First-principles data

- TiSiGe (#13): r2SCAN lattice constant a 4.875 Å, lattice constant b 8.651 Å, lattice constant c 4.871 Å, density 5.520 g/cm³, mean distance to the nearest neighbour 2.542 Å, β of the conventional cell 119.5 °
- Nb6FeSn (#200), Al atom occupying a Fe lattice site, sublattice concentration 1/4: PBEsol lattice constant a 5.158 Å, mean distance from the doped site to its 12 nearest neighbours 2.904 Å, change in volume per atom 0.982 %
- CaMgAu4In2 (#166): r2SCAN lattice constant a 4.746 Å, lattice constant c 24.95 Å, density 11.07 g/cm³, mean distance to the nearest neighbour 2.838 Å, shortest distance between two atoms 2.750 Å
- BaCoSi (P4/nmm): PBEsol lattice constant a 3.894 Å, lattice constant c 9.812 Å
- Y5GeTe4 (I4/m): r2SCAN lattice constant a 9.708 Å, lattice constant c 6.094 Å, density 5.941 g/cm³, mean distance to the nearest neighbour 2.940 Å, shortest distance between two atoms 2.820 Å
- ScHf2Si2 (P4/mbm), Sn substituting for Si, 1 in 12: r2SCAN lattice constant a 7.074 Å, lattice constant c 3.712 Å, mean distance from the doped site to its 9 nearest neighbours 2.857 Å, change in volume per atom 1.925 %
- Cu2CoSiO5 (C2/m), Fe substituting for Co, 1 in 4: r2SCAN lattice constant a 9.399 Å, lattice constant b 6.251 Å, lattice constant c 7.969 Å, mean distance from the doped site to its 6 nearest neighbours 2.096 Å, change in volume per atom 0.446 %
- PdTe (R3m), Bi substituting for Te, 6.67% Bi: r2SCAN lattice constant a 11.23 Å, lattice constant c 3.773 Å, mean distance from the doped site to its 5 nearest neighbours 2.781 Å, change in volume per atom 0.303 %
- lutetium pyrogermanate (#12): r2SCAN lattice constant a 6.878 Å, lattice constant b 9.020 Å, lattice constant c 4.959 Å, density 6.709 g/cm³, mean distance to the nearest neighbour 1.832 Å, β of the conventional cell 102.3 °
- Cd3Hg4STe6 (#8): r2SCAN lattice constant a 15.17 Å, lattice constant b 4.586 Å, lattice constant c 13.67 Å, β of the conventional cell 95.53 °
- Sc5SbTe5 (#2): r2SCAN lattice constant a 5.880 Å, lattice constant b 7.172 Å, lattice constant c 8.267 Å
- two-layer pseudowollastonite (CaSiO3) (C2/c), Nb substituting for Si (site 1 of 2), 1 in 6: HSE06 lattice constant a 11.91 Å, lattice constant b 6.931 Å, lattice constant c 10.74 Å, mean distance from the doped site to its 4 nearest neighbours 1.907 Å, change in volume per atom 3.477 %
- eta-Ti3Cu3O, Bi atom occupying a Ti lattice site, sublattice concentration 1/12: r2SCAN lattice constant a 11.30 Å, mean distance from the doped site to its 2 nearest neighbours 2.674 Å, change in volume per atom 3.725 %
- Ta2WV3C6 (#2), Cr atom occupying a vanadium lattice site (site 2 of 2), sublattice concentration 1/6: PBEsol lattice constant a 3.034 Å, lattice constant b 5.192 Å, lattice constant c 7.988 Å, mean distance from the doped site to its 6 nearest neighbours 2.101 Å, change in volume per atom -0.218 %
- niobium gallium carbide MAX phase, Bi atom occupying a Nb lattice site, sublattice concentration 1/16: r2SCAN lattice constant a 3.158 Å, lattice constant c 13.78 Å, mean distance from the doped site to its 3 nearest neighbours 2.705 Å, change in volume per atom 2.965 %
- V2Mo (Fd-3m): r2SCAN lattice constant a 6.985 Å